Within HSE06, a-InGaZnO (In:Ga:Zn = 1:3:6) with one O atom replaced by F (original O-site coordination: 1 Ga + 3 Zn at 1.84, 1.99, 2.01 and 2.07 Å, respectively) (remark: a learned potential made the glass; not checked against measurements; one site in one model) is found to have a (+/−) defect level below the bottom of the conduction band of -0.54 eV. O vacancy in amorphous In–Ga–Zn–O with a cation ratio In:Ga:Zn of 5:1:3 (averaged over 4 O sites, each coordinated by 2 In, 1 Ga and 1 Zn) was studied in HSE06 (remark: a learned potential made the glass; not checked against measurements; the RPA puts such levels lower in energy; leaves out sites that trap nothing; some of its traps are shallow in r2SCAN, and may ionise in a larger cell), where its depth of the ε(+2/0) transition level below the CBM, after any downhill hop at each charge equals -0.57 eV.